| Compound | Symmetry | Case | measured | Theory | Remark | Result |
|---|---|---|---|---|---|---|
| tetragonal Nb$_{5}$Ge$_{3}$ | - | - | resistivity = 118.2 μΩ cm, resistivity = 118.2 μΩ cm (α, 298 K) | r2SCAN | - | resistivity at 300 K (a) 34 μΩ cm; resistivity at 300 K (c) 36 μΩ cm |
| MgSnP$_{2}$ | #122 | - | - | r2SCAN with spin–orbit coupling | - | undoped conductivity over relaxation time (a, 900 K) 0.00011 ×10¹⁸ per Ω m s; undoped conductivity over relaxation time (c, 900 K) 0.00011 ×10¹⁸ per Ω m s |
| Cu$_{2}$MgSiTeSe$_{3}$ | #8 | n-type carriers | - | r2SCAN with spin–orbit coupling | - | Seebeck coefficient at 600 K (doping 1e+18 per cm³) -371 μV/K; Seebeck coefficient at 600 K (doping 1e+19 per cm³) -192 μV/K; Seebeck coefficient at 600 K (doping 1e+20 per cm³) -100 μV/K |
| Ho2Si2O7 | Pnma | - | - | r2SCAN | - | vibrational free energy (50 K) 83 meV/atom; vibrational free energy (100 K) 82 meV/atom; vibrational free energy (200 K) 73 meV/atom; vibrational free energy (298 K) 59 meV/atom; vibrational free energy (600 K) -20 meV/atom; vibrational free energy (1000 K) -176 meV/atom |
| Tl2Sr(SeO4)2 | R-3m | electrons | - | HSE06 with spin–orbit coupling | - | Seebeck coefficient at 600 K (doping 1e+18 per cm³) -629 μV/K; Seebeck coefficient at 600 K (doping 1e+19 per cm³) -431 μV/K; Seebeck coefficient at 600 K (doping 1e+20 per cm³) -241 μV/K; Seebeck coefficient at 600 K (doping 1e+21 per cm³) -110 μV/K |
| TlPrMo$_{2}$O$_{8}$ | #126 | - | - | r2SCAN | - | rms displacement at 298 K (Tl, c) 0.169 Å; rms displacement at 298 K (Tl, perpendicular to c) 0.172 Å; rms displacement at 298 K (Pr, c) 0.080 Å; rms displacement at 298 K (Pr, perpendicular to c) 0.082 Å; rms displacement at 298 K (Mo, c) 0.079 Å; rms displacement at 298 K (Mo, perpendicular to c) 0.089 Å |
| Ca$_{2}$TaVO$_{6}$ | #14 | - | - | HSE06 | - | electronic permittivity 4.44; refractive index 2.11; birefringence 0.023; reflectance below the gap 0.127; electronic polarisability 14.9 Å³ per formula unit |
| LiP | P21/c | - | - | HSE06 | - | electronic permittivity 8.72; refractive index 2.95; birefringence 0.260; reflectance below the gap 0.244; electronic polarisability 5.38 Å³ per formula unit |
| monoclinic Sc$_{2}$O$_{3}$ | - | - | - | r2SCAN | - | isochoric specific heat at 298 K 0.686 J/(g K) |
| In$_{2}$Te$_{2}$S | #44 | - | - | r2SCAN+rVV10 and r2SCAN | - | strongest Raman line 125 cm-1; strongest Raman line percent of area 43; strongest Raman line efficiency 12000 ×10⁻⁹ per cm per sr; total Raman efficiency 28000 ×10⁻⁹ per cm per sr; mean electronic permittivity 7.79 |
| sanguite (KCuCl3) | P21/c | - | - | r2SCAN | - | rms displacement along one axis at 298 K (K) 0.174 Å; rms displacement along one axis at 298 K (Cu) 0.153 Å; rms displacement along one axis at 298 K (Cl) 0.158 Å |
| MgAlSi | Pnma | - | - | r2SCAN | - | plasma energy 5.7 eV; root mean square Fermi speed 0.93 ×10⁶ m/s; states of both spins at Fermi level 0.25 per eV per atom; electron phonon coupling lambda 0.37; transport electron phonon coupling 0.37; phonon energy below which half of the transport coupling lies 23 meV |
| KCrP$_{2}$S$_{7}$ | #5 | at 300 kelvin | - | r2SCAN | - | cubic forces at classical thermal displacements percent of harmonic 17; four phonon percent of heat carrying phonons scattering 25; tunnelling percent of conductivity 25 |
| NaGdMgWO$_{6}$ | #4 | - | - | r2SCAN | - | rms displacement along one axis at 298 K (Na) 0.116 Å; rms displacement along one axis at 298 K (Gd) 0.068 Å; rms displacement along one axis at 298 K (Mg) 0.070 Å; rms displacement along one axis at 298 K (W) 0.056 Å; rms displacement along one axis at 298 K (O) 0.080 Å |
| BaAg2SiSeS3 | P1 | - | - | r2SCAN | signs depend on the cell's orientation | piezoelectric stress coefficient (e11) 0.16 C/m²; piezoelectric stress coefficient (e12) -0.03 C/m²; piezoelectric stress coefficient (e13) 0.12 C/m²; piezoelectric stress coefficient (e14) 0.04 C/m²; piezoelectric stress coefficient (e15) 0.01 C/m²; piezoelectric stress coefficient (e16) 0.01 C/m² |
| Ba$_{2}$ZnAsN | #11 | - | - | r2SCAN+rVV10 | - | percent change of axes for 1 percent of volume (a) 0.35; percent change of axes for 1 percent of volume (b) 0.25; percent change of axes for 1 percent of volume (c) 0.44 |